Compound; Symmetry; Case; Theory; Remark; Result; expt.
SnZnCTe(11-20); No. 160; 3.8 Å thick; MACE-MPA-0 (machine-learned potential); -; surface energy γ 0.33 J/m²; -
Se2S; C2; -; PBE+D4; -; calculated energy gap 0.83 eV; -
Hg3Cd2Se2Te3(100); No. 44; 6.8 Å thick; MACE-MPA-0 (machine-learned potential); -; surface energy γ 0.15 J/m²; -
Fe4Si3Ge; No. 146; point defect Si(Fe)^0 (next to 6 Fe, 1 Ge and 6 Si), 32-atom supercell; r2SCAN+rVV10; doubtful: the moment doesn't fit the electron count, so bands are partly filled on this k-mesh; "cell spin magnetic moment 10.53 μ_B; maximum site-projected spin moment 1.567 μ_B"; -
gallium aluminum oxide GaAlO3; No. 148; (11-20) facet, 7.4 Å thick; PBEsol; -; IP 7.07 eV; -
niobium oxide NbO; -; (110) slab, approximately 8 Å thick, with W on the outermost Nb sites; PBE; -; work function φ 4.42 eV; -
intermetallic AgInSn(11-20); No. 156; 5.0 Å thick; PBEsol; doubtful; electronic density of states near the Fermi level (within about 0.2 eV) 0.436 states/eV per atom; -
magnesium zinc oxide MgZnO2; No. 8; point defect Vac(O)^0 (site 3 of 8), 32-atom supercell, elemental reference states; r2SCAN+D3(BJ)-ATM; doubtful: it includes the strain energy of another functional's geometry; formation energy E_f 5.30 eV; -
Li4NH; C2/c; C substituting for N, 1 in 4; r2SCAN; -; substitution energy E_sub 3.76 eV; -
Ta6C2N; No. 149; -; PBEsol; -; bulk modulus K 292 GPa; -
Ag6NbVO8; C2; -; PET-OMat-S (machine-learned potential); -; "polycrystalline transverse sound velocity 1.407 km s⁻¹; elastic-constant Debye temperature T_D 188.6 K"; -
cubic TiSrO3; No. 221; -; LDA+U; -; "polycrystalline longitudinal sound velocity 8.342 km s⁻¹; polycrystalline transverse sound velocity 4.878 km s⁻¹; elastic-constant Debye temperature T_D 712.2 K"; longitudinal speed of sound = 8.03 km/s (perovskite structure, polycrystal), transverse speed of sound = 4.77 km/s (perovskite, isotropic aggregate value), Debye temperature = 490 K
intermetallic Al2Cu(11-20); No. 164; 4.3 Å thick; r2SCAN; -; "⟨d_NN⟩ 2.522 Å; separation of the film's two opposite outermost atomic planes 2.802 Å; shortest interatomic distance 2.489 Å"; -
β-Ga2O3(100); No. 12; 6.0 Å thick; PBE; -; IP 7.05 eV; -
Ga3InAs3Sb(010); No. 8; 10.4 Å thick; PBEsol; -; surface energy γ 0.55 J/m²; -
GeSi2N4(010); No. 11; 6.0 Å thick; HSE06@PBE; -; calculated energy gap 2.96 eV; -
tetragonal SrC2; -; point defect Ba(Sr), 1-in-8 replacement; WC; doubtful: it includes the strain energy of another functional's geometry; substitution energy E_sub 0.35 eV; -
layered perovskite NiK2F4; -; -; PBE; -; maximum site-projected spin moment 1.645 μ_B; ordered moment = 2 μB (NiK2F4 type, for Ni)
yttrium tantalum niobium oxide Y2TaNbO8; No. 1; point defect N(O) (site 3 of 8), 1-in-16 replacement; PBE; -; "cell spin magnetic moment 1 μ_B; maximum site-projected spin moment 0.677 μ_B"; -
LaGeSi; No. 119; -; r2SCAN; -; electronic density of states near the Fermi level (within about 0.2 eV) 0.413 states/eV per atom; -
intermetallic RuFe2(001); No. 69; 12.4 Å thick; PBE; -; magnetic moment 1.99 μB/atom; -
tungsten germanide WGe2; No. 139; (110) facet, 9.4 Å thick; PBE; -; electronic density of states near the Fermi level (within about 0.2 eV) 0.640 states/eV per atom; -
tungsten molybdenum silicide W3MoSi8; No. 47; -; PBE; -; "a 3.227 Å; lattice constant b 6.458 Å; c-axis length 7.875 Å"; -
cobalt nickel silicide CoNiSi2; No. 4; (100) facet, 8.8 Å thick; PBEsol; -; surface energy γ 2.32 J/m²; -
Hf5CN4; No. 87; -; MACE-MPA-0 (machine-learned potential); -; wavenumber of the lowest-lying optical phonon at the Brillouin zone centre (negative if imaginary) 110.5 1/cm; -
SnBi4Ge3O14; No. 166; -; PBE; -; "density ρ 8.233 g cm⁻³; ⟨d_NN⟩ 2.042 Å; a 7.358 Å; c-axis length 18.02 Å; mean interatomic distance between tin and its 6 nearest neighbouring atoms 2.094 Å; mean interatomic distance between germanium and its 6 nearest neighbouring atoms 1.964 Å"; -
InBNSb; P3m1; -; r2SCAN; -; electronic density of states near the Fermi level (within about 0.2 eV) 0.114 states/eV per atom; -
zinc-blende CdS(110); -; 10.3 Å thick; PBE; doubtful: it includes the strain energy of another functional's geometry; surface energy γ 0.36 J/m²; -
rutile GeO2; No. 136; point defect F(O), doped with 25% fluorine and biaxially strained by -1.6% in the (001) plane; r2SCAN+D3(BJ); -; "calculated largest E_g near the Fermi energy 0.829 eV; calculated gap between the highest occupied and lowest unoccupied levels 0.000 eV"; undoped GeO2 (rutile, P42/mnm): band gap = 4.68 eV
ZrO2; Pbcn; neutral Zr interstitial, 24-atom cell; LDA; doubtful; "cell spin magnetic moment 0.433 μ_B; maximum site-projected spin moment 0.118 μ_B"; -
indium gallium magnesium oxide InGaMgO4; No. 160; (11-20) facet, 5.0 Å thick; LDA; -; "⟨d_NN⟩ 1.925 Å; separation of the film's two opposite outermost atomic planes 3.446 Å; shortest interatomic distance 1.848 Å"; -
Hf3ZrO8; Pmm2; neutral O vacancy (site 3 of 6), 24-atom cell, from the pure elements; r2SCAN+D3(BJ)-ATM; doubtful: it includes the strain energy of another functional's geometry; formation energy E_f 6.60 eV; -